{"compound": "Ag_4 on single-layer MoSe2", "system": "adsorbed without reacting with the surface", "method": "r2SCAN+rVV10", "remark": "this method missed its lab check", "energy change on going from the flat-lying to the heaped or upright form [eV]": -0.16}
{"compound": "an extra La atom in amorphous HfSiO4", "system": "charge +3, mean over cells", "method": "DFT-r2SCAN", "remark": "not checked against measurements; a learned potential made the glass; a lower path may be missing; the glass settles at the lowest site, which raises the barrier", "activation barrier for moving 10 Å from the ground-state site [eV]": 3.29}
{"compound": "4H-carborundum", "system": "Mg substitutional on Si adjacent to an interstitial F atom, 4H polytype, charge +1, spin 1, on the quasi-cubic site of Si, about Cs symmetry, nucleus: Si with 4 C at 1.85 to 1.89 Å, 1.85 Å from the atom with the most spin, mean of 2 alike, the lower in isotropic coupling's size of 2 such", "method": "DD-PBE0 on HSE06 geometries", "∫(ρ↑ − ρ↓) dV over the atom's Voronoi cell [electrons]": 0.002}
{"compound": "an O vacancy holding one H in amorphous In-Sn-Zn oxide (In:Sn:Zn = 4:1:1)", "system": "charge -1, with H bonded to In at 1.77 Å, In at 1.93 Å, and 2.57 Å from the nearest O", "method": "DFT-r2SCAN", "remark": "a learned potential made the glass; this method's wavenumbers just missed their lab check", "highest hydrogen mode frequency, harmonic [cm-1]": 1782, "q_Bader(H) [e]": -0.44}
{"compound": "w-aluminium nitride", "system": "Si substitutional on Al adjacent to a native N interstitial, charge -1, spin 1/2, about C1 symmetry, nucleus: Si with 4 N at 1.71 to 1.85 Å, part of the defect and with the most spin", "method": "DFT-HSE06", "remark": "this charge is never the stable one; the isotropic part lacks core polarization", "isotropic HFCC of ²⁹Si [MHz]": -334, "anisotropic ²⁹Si hyperfine constant b (A∥ = a + 2b) [MHz]": -29.5}
{"compound": "vanadium on Zr's site in free-standing monolayer ZrNCl (β)", "method": "r2SCAN+rVV10", "remark": "such values missed their lab check", "charge-state transition level (1+/0) referenced to the VBM [eV]": 1.35, "donor ionization energy (1+/0) [eV]": 0.84, "defect level ε(+1/0) with respect to the vacuum level [eV]": -5.60, "acceptor ionization energy (0/1-) [eV]": 1.90, "charge-state transition level (0/1-) under the CBM [eV]": 0.29, "defect level ε(0/-1) with respect to the vacuum level [eV]": -5.05}
{"compound": "MoO2Cl2 bound to hydroxylated monoclinic ZrO2(001), areal density of bridging OH 7.5/nm²", "system": "undissociated, 0.93 molecules/nm²", "method": "r2SCAN+rVV10", "remark": "partly dissociated, with a bond stretched by over 18%; distant slab atoms move, so it may depend on the cell's size", "adsorbate net charge from Bader analysis [e]": -0.25, "adsorption-induced vacuum level shift [eV]": 0.57}
{"compound": "the reaction 1/4 [Al(N(CH3)2)3]2(g) + Cu(P(CH3)3)Cp(g) → Cu(s) + 1/2 Al(N(CH3)2)2Cp(g) + 1/2 CpH(g) + P(CH3)3(g) + 1/2 CH3NCH2(g)", "method": "rev-vdW-DF2", "remark": "this method missed its lab check, putting depositions too far uphill", "electronic reaction energy ΔEr [eV]": 0.80, "reaction free energy at 200 °C with each gas at 1 bar [eV]": -0.24, "reaction free energy at 300 °C with each gas at 1 bar [eV]": -0.43, "reaction free energy at 400 °C with each gas at 1 bar [eV]": -0.61}
{"compound": "shorted parallel-plate capacitor made of (0001)-oriented WZ ZnO and (111)-oriented, nitrogen-terminated TiN electrodes", "system": "8 cation planes thick, rock-salt TiN strained to fit the film, single domain, planes counted from the interface that the polarization points away from", "method": "r2SCAN+rVV10", "remark": "not checked against measurements; an electrode reconstructed; an interface reacted", "DOS(EF) of cation plane 1 [per eV per cation]": 0.0020, "DOS(EF) of cation plane 2 [per eV per cation]": 0.00011, "DOS(EF) of cation plane 3 [per eV per cation]": 2.6e-05, "DOS(EF) of cation plane 4 [per eV per cation]": 1.7e-05, "DOS(EF) of cation plane 5 [per eV per cation]": 4.6e-05, "DOS(EF) of cation plane 6 [per eV per cation]": 0.00020}
{"compound": "Zr on Pd's site in amorphous Pd80Si20", "system": "mean over sites", "method": "DFT-r2SCAN", "remark": "not checked against measurements; a learned potential made the glass; some hops differ from the host atom's; sites were chosen for an easy hop of the host's atom", "dopant–vacancy pair binding energy, adjacent Pd vacancy, positive if attractive [eV]": 0.08}
{"compound": "α-cristobalite SiO2(101) with 4.9 single Si-OH groups per nm²", "system": "reaction O-Ni(acac)* + H2O + H2O → O-Ni(OH)* + Hacac + H2O (co-reactant's ligand exchange; following O-H* + Ni(acac)2 → O-Ni(acac)* + Hacac; the grafted Ni is bonded to one O and one OH of the surface), surface cell area 1.63 nm²", "method": "rev-vdW-DF2//r2SCAN+rVV10", "remark": "not checked against measurements", "ΔE_coads, both molecules before reaction, negative means bound [eV]": -1.35, "net reaction energy including product desorption, from separated reactants to separated products [eV]": 0.90, "ΔE_rxn from the separated reactants to the adsorbed products, prior to desorption [eV]": -0.67, "ΔE_des for release of both gas-phase products [eV]": 1.56}
{"compound": "germanium (001) (clean, 2x1 reconstruction)", "system": "band of the scissor of AsH2 bonded to Ge (one mode per cell) at the reacting site after the step AsH3(g) → AsH2* + H* (at the two atoms of one dimer (bare Ge and bare Ge)), 2.6 nm² supercell", "method": "rev-vdW-DF2", "remark": "the product may have lower forms", "harmonic frequency [cm-1]": 941}
{"compound": "SiH3SiH2SiH2 adsorbed on Si-terminated MnP-type RhSi(011) (axes b < a < c) precovered with 4.4 CH2CHCH2 per nm²", "system": "1.58 nm² cell", "method": "rev-vdW-DF2", "remark": "a bond is so stretched that an adsorbate may be little more than its pieces; the layer rearranges into a higher form than its reference, and a lower one may exist", "q_ads (Bader) [e]": 0.44, "work function change upon adsorption, ΔΦ [eV]": -0.12, "highest adsorbate normal-mode frequency (harmonic approximation) [cm-1]": 2151}
{"compound": "Pt(111)-(2×2) with 0.25 ML of O in fcc sites", "system": "C atom (in C9H15Pt; bonded to 2 H and C, and to Pt of the surface) of the adsorbed product of the step Pt(MeCp)Me3 → C9H15Pt* + H* (Pt(MeCp)Me3 dissociates at a C-H bond of the ring's methyl), adsorption density 0.94 nm⁻²", "method": "r2SCAN+rVV10", "remark": "the program warned about the relaxation's electronic state; the product may have lower forms", "bond distance R(C–H) [Å]": 1.09, "bonded C–C distance [Å]": 1.46, "length of the C-Pt bond to the substrate [Å]": 2.08, "vertical distance above the highest heavy atom of the adsorbate-free surface [Å]": 1.0}
{"compound": "cubic SrTiO3 (Pm-3m) with Ta at 12.5% of the Ti positions and a dopant density of 2.1 × 10²¹ /cm³", "system": "non-SOC calculation, ordered array of neutral impurities, host at its undoped r2SCAN lattice constants", "method": "HSE06 on r2SCAN geometries", "remark": "not checked against measurements; forms that distort the whole host were lower", "dopant-induced VB edge shift (host-core reference) [eV]": -0.185, "retained spectral weight at the valence band maximum (VBM) [%]": 100, "Ta contribution to the valence band maximum [%]": 0.0, "doping-induced conduction band edge shift (aligned at the host cores) [eV]": -0.004, "conduction-band-edge spectral weight after doping [%]": 94, "percentage contribution of tantalum to the conduction band minimum (CBM) [%]": 11}
{"compound": "bare Si0.5Ge0.5(100), with buckled dimers (p(2×2))", "system": "N atom (bonded to 3 H, and to Si of the surface) of intact adsorbed NH3, coverage 0.82 per nm²", "method": "HSE06 ΔSCF on r2SCAN+rVV10 geometries", "remark": "not checked against measurements; one random arrangement of the alloy", "ΔEB(N 1s) relative to N bound to 3 H in NH3(g) [eV]": 1.20}
{"compound": "iridium monosilicide", "space_group": "Pnma", "system": "Li substitutional on Si, chemical-potential range limited by precipitation of the pure elements or by vacancies forming spontaneously, without other compounds as competing phases", "method": "DFT-r2SCAN", "remark": "not checked against measurements", "defect formation energy of dissolved Li, Ir-rich chemical potentials, bulk Li reference [eV]": 0.45, "defect formation energy of dissolved Li, Si-rich chemical potentials, bulk Li reference [eV]": 1.91}
{"compound": "diantimony tritelluride", "system": "PKA on the Te sublattice, tetradymite structure, primary knock-on atom coordinated by 3 Sb, 140-atom simulation cell at 0 K with the r2SCAN+rVV10 lattice, Miller-Bravais recoil direction [0.09 0.91 -1 0.08], 16° from the nearest bond direction, straight-line path passing 0.8 Å from the Sb atom 2.9 Å ahead", "method": "r2SCAN molecular dynamics", "largest single-atom E_kin excluding the struck atom, following a recoil of 6.91 eV [eV]": 3.6, "largest single-atom E_kin excluding the struck atom, following a recoil of 11.9 eV [eV]": 6.6, "largest single-atom E_kin excluding the struck atom, following a recoil of 14.3 eV [eV]": 8.1, "largest single-atom E_kin excluding the struck atom, following a recoil of 15.7 eV [eV]": 8.9, "largest single-atom E_kin excluding the struck atom, following a recoil of 17.2 eV [eV]": 9.9}
{"compound": "thermal ALD of TiSi2 on Si/Ti-terminated C54-TiSi2(131) (axes a < b < c) from Ti(N(CH3)2)3Cp, then SiHCl3, then H2", "system": "doses: 10 Pa for 2 s then 100 Pa for 10 s then 100 Pa for 10 s, with 5 s purges", "method": "a mean-field microkinetic model on optB88-vdW//rev-vdW-DF2 (worse than guessing on published processes)", "remark": "this model missed its lab check; the precursor already loosens a ligand as it lands; the model has no sink for the precursor's carbon, so any that stays limits growth; some by-products' volatility is assumed; saturation is unsure, as dense layers rebuild the surface; no growth of TiSi2, with solid SiC favoured; that may be false, as this functional puts deposition too far uphill", "net GPC (Si, 100 °C) [atoms/nm²]": -0.020, "net GPC (Ti, 100 °C) [atoms/nm²]": 0.00, "net GPC (Si, 200 °C) [atoms/nm²]": 0.00, "net GPC (Ti, 200 °C) [atoms/nm²]": 0.00}
{"compound": "hexagonal lanthanum sesquioxide", "space_group": "P-3m1", "system": "N substitutional on O adjacent to a La vacancy, charge -3, spin 1/2, on the O site with 6 La at a mean 2.73 Å, about C1 symmetry, nucleus: La with 6 O at 2.37 to 2.78 Å and 1 N at 2.42 Å, 2.42 Å from the atom with the most spin", "method": "DFT-HSE06", "remark": "the isotropic part lacks core polarization", "lanthanum-139 principal hyperfine constant closest to zero [MHz]": 203, "¹³⁹La A-tensor principal component (intermediate in magnitude) [MHz]": 203, "eigenvalue of the ¹³⁹La hyperfine interaction tensor with the largest absolute value [MHz]": 400}
{"compound": "zirconium(III) nitride", "space_group": "Fm-3m", "system": "argon trapped by the nitrogen vacancy, Ar coordinated by 6 Zr and 12 N", "method": "RPBE on rescaled r2SCAN geometries", "remark": "not checked against measurements; the small cell strains the interstitial, raising its energy", "interstitial Ar–vacancy binding energy without zero-point correction (positive = attractive) [eV]": 4.11, "Ar–vacancy binding energy (relative to interstitial Ar, positive for attraction, with r2SCAN ZPE correction) [eV]": 4.12}
{"compound": "alpha-AlF3(11-20)", "system": "reaction Al(HCOO)2* + F* → Al vacancy + AlF(HCOO)2(g) at a top Al atom (originally bonded to 5 F), surface unit cell of 1.39 nm²", "method": "RPBE//r2SCAN+rVV10", "remark": "not checked against measurements", "E_des(etch product) [eV]": 3.08}
{"compound": "the reaction CoH(PF3)4* → CoH(PF3)3* + PF3* on Co/Si-terminated CoSi(100) precovered with 15.4 Si per nm²", "system": "1.56 nm² cell", "method": "optB88-vdW//rev-vdW-DF2", "remark": "this method puts whole depositions too far uphill; the layer is metastable", "energy of reaction with all species adsorbed separately [eV]": -0.50}
{"compound": "HfZrO4", "space_group": "Pc", "system": "C on O's site, on the O site with 1 Hf + 2 Zr neighbours at a mean 2.11 Å, net spin 0 μB at charge 0 and 1 μB at charge -1, in a metastable form at charge -1", "method": "DD-r2SCAN", "remark": "one charge is never the lowest (negative U); a lower electronic state was found; such values missed their lab check", "vertical excitation energy from the defect level to the CBM, initial charge state -1 [eV]": 4.40}
{"compound": "amorphous oxide with a metal composition of In:Ga:Zn = 2:2:1", "system": "O atom (neighbours Ga at 1.87 Å (which has 4 O), Zn at 1.97 Å (4 O), Zn at 2.07 Å (5 O), In at 2.36 Å (6 O)), sample 7, generated by quenching, no defect introduced, smeared by 1 eV, energy axis anchored to the peak position measured for ZnO", "method": "LAK with a full core hole on r2SCAN geometries", "remark": "not checked against measurements; a learned potential made the glass", "peak absorption cross section at the oxygen K edge (1st peak out of 2) [Mb]": 1.13, "σ_peak (O K-edge, 2nd of 2 peaks) [Mb]": 1.27}
{"compound": "tungstenite (tungsten(IV) sulfide)", "space_group": "P6_3/mmc", "system": "C substitutional on S adjacent to a W vacancy, 2H polytype, at the measured lattice, charge 0, C1 symmetry, atom: the defect's C, with 3 S and 2 W as neighbours", "method": "DFT-r2SCAN", "largest wavenumber from the one-atom partial Hessian (rest of the lattice frozen) [cm-1]": 767, "second-highest vibrational wavenumber from the single-atom partial Hessian (all other atoms frozen) [cm-1]": 708, "lowest vibrational wavenumber from the single-atom partial Hessian (all other atoms frozen) [cm-1]": 475}
{"compound": "NaCl-type AlN with 16.7% Ga and 16.7% Gd substitution on the cation sublattice", "system": "no applied stress, one SQS realization with cell contents Al32Ga8Gd8N48", "method": "r2SCAN+rVV10", "remark": "this method missed its lab check", "energy relative to the wurtzite-type (B4) structure [meV per formula unit]": 450.1}
{"compound": "acetylacetone (enol) adsorbed on GaN(10-10), with one NH2 on each top Ga and one H on each top N", "system": "undissociated, 1.01 molecules/nm²", "method": "ωB97M-V//r2SCAN+rVV10", "remark": "not checked against measurements; at best metastable, as a reacted form is lower in r2SCAN+rVV10", "adsorption energy, defined as E(adsorbate/surface) − E(surface) − E(free adsorbate) [eV]": -0.62}
{"compound": "the aqueous cleavage of the Si-O bond of Si(CH3)2(OH)-OSiH3 (a cluster model of a low-k organosilicate) by HF2⁻ with NH4⁺", "system": "3 further explicit waters, etchant at 1 mol/L, its parts already together, associative path", "method": "LC-ωPBE-D3(BJ)/SMD//B3LYP-D4", "remark": "this method missed its lab check; the change with temperature is unreliable", "log10 of the pseudo-first-order Eyring rate constant per bond in s⁻¹ at 80 °C and 1 mol/L preassociated etchant": 0.1}
{"compound": "2L GaTe with GaSe-type layers in antiparallel orientation and AbbA CbbC registry", "system": "stacking written from the bottom layer up, anion sites capitalized", "method": "HSE06-D3(BJ) on r2SCAN+rVV10 geometries", "remark": "not checked against measurements; sensitive to the layer spacing, which this method didn't relax", "relative energy with respect to AbbA BaaB stacking [meV per unit cell]": -6.55}
{"compound": "gaseous Cr(CO)4(PMe3)", "system": "name: tetracarbonyl(trimethylphosphine)chromium", "method": "PBE0-D3(BJ)//ωB97X-D3(BJ)", "remark": "not checked against measurements; the double hybrid and the other functionals disagree", "vertical ionisation energy (VIE) [eV]": 7.19, "vertical electron affinity (VEA) [eV]": 1.29}
{"compound": "amorphous oxide with a metal composition of In:Ga:Zn = 1:2:1", "system": "O atom (of a hydroxyl; neighbours Ga at 1.90 Å (which has 4 O), Ga at 1.95 Å (5 O); H at 0.967 Å; 0.97 Å from the defect) at interstitial H (charge +1; as a hydroxyl; nearest metals Ga at 2.4 Å, Ga at 2.5 Å, Zn at 2.9 Å, In at 3.1 Å and Ga at 3.2 Å)", "method": "DFT-r2SCAN", "remark": "such values missed their lab check; a learned potential made the glass; the sign means little, as η is near 1", "¹⁷O quadrupole coupling constant (C_Q) [MHz]": 7.31, "quadrupole asymmetry parameter η": 0.93}